DFT results

Calculations on the complex formed by interstitial oxygen and interstitial oxygen in monoclinic hafnium oxide (charge +1, spin 1/2, about C1 symmetry) with r2SCAN on HSE06 geometries yield a total hafnium spin population of -0.02 electrons and a total oxygen spin population of 1.02 electrons.